dipolar dissociation (DD) channel e⁻ + ZrCl4(NH3) → Cl⁻ + [ZrCl3(NH3)]⁺ + e⁻ (gas phase) / ωB97M-V//ωB97X-D3(BJ) (remark: not checked against measurements) / E_th (thermochemical, 0 K): 7.42 eV
electron-induced loss of a singly charged bromine cation from gas-phase GeClBr leaving neutral GeCl and 2 free electrons / CCSD(T)//ωB97X-D3(BJ) (remark: not checked against measurements) / E_th (thermochemical, 0 K): 15.08 eV
gas-phase dissociative electron attachment e⁻ + IrCp(CO)(py) → IrCp(py)⁻ (rearranged) + CO, py: pyridine / B2GP-PLYP-D3(BJ)//ωB97X-D3(BJ) (remark: not checked against measurements) / E_th (thermochemical, 0 K): 1.34 eV
dipolar dissociation (DD) channel e⁻ + CFClBr → Cl⁻ + [CFBr]⁺ + e⁻ (gas phase) / ωB97M-V//ωB97X-D3(BJ) (remark: not checked against measurements) / E_th (thermochemical, 0 K): 8.81 eV
the gas-phase dissociative ionization e⁻ + ZnCl2(OH2) → ZnCl2 + H2O⁺ + 2 e⁻ / r2SCAN-D4//ωB97X-D3(BJ) (remark: not checked against measurements) / E_th (thermochemical, 0 K): 12.93 eV
gas-phase dissociative ionization e⁻ + PbMe4 → PbMe3 + CH3⁺ + 2 e⁻ / PBE0-D3(BJ)//ωB97X-D3(BJ) (remark: not checked against measurements) / E_th (thermochemical, 0 K): 12.36 eV
gas-phase dissociative ionization e⁻ + Se(SiMe3)F → Se(SiMe3) + F⁺ + 2 e⁻ / B2GP-PLYP-D3(BJ)//ωB97X-D3(BJ) (remark: not checked against measurements) / E_th (thermochemical, 0 K): 20.62 eV
the gas-phase dissociative electron attachment e⁻ + SiH(OMe)3 → Si(OMe)3 + H⁻ / r2SCAN-D4//ωB97X-D3(BJ) (remark: not checked against measurements) / E_th (thermochemical, 0 K): 3.22 eV
e + HCHO → H + HCO+ + 2e (dissociative ionization, gas phase) / CCSD(T)//ωB97X-D3(BJ) (remark: not checked against measurements) / E_th (thermochemical, 0 K): 11.85 eV
gas-phase dissociative electron attachment e⁻ + Nb(O)Me → NbO⁻ + CH3 / CCSD(T)//ωB97X-D3(BJ) (remark: not checked against measurements; some of this molecule's thresholds have a large triples correction) / E_th (thermochemical, 0 K): 1.28 eV
the gas-phase dissociative ionization e⁻ + WCp(CO)(NO) → WCp(CO)⁺ + NO + 2 e⁻ / r2SCAN-D4//ωB97X-D3(BJ) (remark: not checked against measurements; a ground state's spin is unsure) / E_th (thermochemical, 0 K): 10.87 eV
the gas-phase dissociative electron attachment e⁻ + tmeda → (CH3)2NCH2CH2⁻ + NMe2, parent molecule: tetramethylethylenediamine / B2GP-PLYP-D3(BJ)//ωB97X-D3(BJ) (remark: not checked against measurements) / E_th (thermochemical, 0 K): 3.05 eV
gas-phase dissociative electron attachment e⁻ + BF3(NCMe) → BF3⁻ + MeCN, NCMe: acetonitrile / PBE0-D3(BJ)//ωB97X-D3(BJ) (remark: not checked against measurements) / E_th (thermochemical, 0 K): 0.78 eV
the gas-phase dissociative ionization e⁻ + tBuCHO → CH3C(CH2)(CH3)CHO⁺ (rearranged) + H + 2 e⁻, parent molecule: 2,2-dimethylpropanal / r2SCAN-D4//ωB97X-D3(BJ) / E_th (thermochemical, 0 K): 10.73 eV
the gas-phase dissociative electron attachment e⁻ + CH2Br → CH2⁻ + Br / PBE0-D3(BJ)//ωB97X-D3(BJ) (remark: not checked against measurements) / E_th (thermochemical, 0 K): 2.91 eV
the gas-phase dissociative ionization e⁻ + TaF3(NH2) → TaF3 + NH2⁺ + 2 e⁻ / CCSD(T)//ωB97X-D3(BJ) (remark: not checked against measurements) / E_th (thermochemical, 0 K): 14.73 eV
gas-phase DEA reaction NiCl2(AsH3) + e⁻ → NiCl(AsH3) + Cl⁻ / r2SCAN-D4//ωB97X-D3(BJ) (remark: not checked against measurements) / E_th (thermochemical, 0 K): -0.26 eV
the gas-phase dissociative ionization e⁻ + InMe3(NH3) → InMe3 + NH3⁺ + 2 e⁻ / B2GP-PLYP-D3(BJ)//ωB97X-D3(BJ) (remark: not checked against measurements) / E_th (thermochemical, 0 K): 10.68 eV
gas-phase dissociative electron attachment e⁻ + MeCN → CH2CN⁻ + H, parent molecule: acetonitrile / r2SCAN-D4//ωB97X-D3(BJ) (remark: not checked against measurements) / E_th (thermochemical, 0 K): 2.41 eV
the gas-phase ion-pair formation e⁻ + ZrO → Zr⁺ + O⁻ + e⁻ / PBE0-D3(BJ)//ωB97X-D3(BJ) (remark: not checked against measurements; a ground state's spin is unsure; an atom's spin-orbit lowering may be too small) / E_th (thermochemical, 0 K): 12.71 eV
CF3⁺ + CF2I + 2e⁻ fragmentation channel of gas-phase C2F5I under electron impact, parent molecule: pentafluoroiodoethane / r2SCAN-D4//ωB97X-D3(BJ) / E_th (thermochemical, 0 K): 12.62 eV
gas-phase dissociative ionization e⁻ + Ga(allyl)Me → GaMe⁺ + allyl + 2 e⁻ / PBE0-D3(BJ)//ωB97X-D3(BJ) (remark: not checked against measurements) / E_th (thermochemical, 0 K): 8.54 eV
dissociative ionization of gaseous NbCl5(OH2) to NbCl5⁺ + H2O + 2e⁻ by electron impact / ωB97M-V//ωB97X-D3(BJ) (remark: not checked against measurements) / E_th (thermochemical, 0 K): 10.86 eV
gas-phase ion-pair formation e⁻ + Mo(O)EtCl → MoOCl⁻ + C2H5⁺ + e⁻ / ωB97M-V//ωB97X-D3(BJ) (remark: not checked against measurements; a ground state's spin is unsure) / E_th (thermochemical, 0 K): 9.13 eV